compound  space group  functional  result
orthorhombic distrontium silicide  -  r2SCAN  electron m* (∥ b) 0.15 mₑ; effective electron mass in the a direction 0.53 mₑ; electron m* (∥ c) 0.62 mₑ
CsTl$_{2}$RhF$_{6}$  P2$_{1}$/c, monoclinic  r2SCAN  avg. Bader charge (Cs) 0.91 e; avg. Bader charge (Tl) 0.87 e; avg. Bader charge (Rh) 1.65 e; avg. Bader charge (F) -0.72 e
Ta2WTe4Se2  P3m1  HSE06  largest sphere-integrated Ta moment magnitude 0.41 Bohr magnetons
ScCrNi$_{4}$  F$\bar{4}$3m, cubic  r2SCAN  heat of formation -0.25 eV atom⁻¹
CsRb$_{2}$I$_{2}$Br  I4/mmm, tetragonal  r²SCAN+rVV10  Br-site V$_{zz}$ 1.54 ×10²¹ V/m²; EFG asymmetry (Br) 0.00; Br NQCC (absolute value) 11.5 MHz; frequency of the uppermost Br NQR line 5.77 MHz
Na2S3  C2/c  r2SCAN  S–S nearest-neighbor distance 2.10 Å; NN Na–S separation 2.85 Å
Ca$_{8}$Mg$_{2}$Ir  C2/m, monoclinic  r2SCAN  calculated band gap with SOC 0.00 eV
La$_{3}$RhNTe  P2$_{1}$/m, monoclinic  r²SCAN+rVV10  ε$_{2}$^inter(3 eV) 10; ε$_{2}$^inter(5 eV) 8.7